r²SCAN predicts that C₂MoTa₂V (space group P3m1, No. 156) has a unit-cell parameter a of 3.052 Å and a lattice parameter c of 9.474 Å.